Simulation summary

HSE06 ΔSCF on r2SCAN geometries gives an O atom (neighbours Ga at 1.84 Å (which has 4 O), Zn at 1.94 Å (4 O), In at 2.08 Å (5 O); 3.29 Å from the defect) at an O vacancy (charge 0; the missing O was bonded to 1 In, 1 Ga and 1 Zn; nearest metals Zn at 1.6 Å, Ga at 1.8 Å, In at 2.5 Å, Zn at 2.6 Å and In at 3.1 Å) in InGaZnO4 (amorphous, low density, 5.24 g/cm³) (remark: not checked against measurements; a learned potential made the glass) a core-level O 1s binding-energy shift (relative to its element's mean in the defect-free film) of -0.13 eV.